DFT results

r²SCAN+rVV10 run on Cs₂Zn₃S₄ (space group Ibam), 300 K finished: κ_L along a = 2.1 W/(m·K), lattice thermal conductivity along [010] = 2.0 W/(m·K), κ_lat (c axis) = 1.4 W/(m·K)
r2SCAN meta-GGA run on PdSnS (space group Pca2₁), 300 K finished: phonon thermal conductivity (κ_ph) = 12 W/(m·K), lattice thermal conductivity without isotope scattering = 12 W/(m·K), κ_L at 100 nm grain size = 5.4 W/(m·K), thermal diffusivity α (lattice only) = 5.9 mm²/s, volumetric heat capacity at constant volume = 1.96 MJ/(m³ K), specific-heat-weighted anharmonic phonon linewidth in percent of frequency = 0.58